{"formula": "Mg-Pd-Zn compound MgPd₂Zn", "sg": "#123", "xc": "PBEsol", "computed band gap [eV]": 0.00}
{"formula": "hafnium platinum sulfide Hf₂PtS₆", "sg": "#164", "case": "uniaxial [112̄0] strain of -1%", "xc": "HSE06+D3", "computed band gap [eV]": 1.51}
{"formula": "sodium strontium lead iodide Na₂SrPbI₆", "sg": "#146", "xc": "PET-OMat-S (machine-learned potential)", "bulk modulus B [GPa]": 14}
{"formula": "Mg-Ti-Pt-Cu compound MgTiPtCu", "sg": "#216", "xc": "EAM (force field)", "isotropic shear modulus μ (Hill approximation) [GPa]": 27.31, "Young's modulus (Voigt–Reuss–Hill average) [GPa]": 76.36, "elastic tensor component C11 [GPa]": 134.6, "elastic tensor component C12 [GPa]": 120.2, "elastic tensor component C44 [GPa]": 60.73, "Voigt-Reuss-Hill Poisson ratio ν_VRH": 0.398}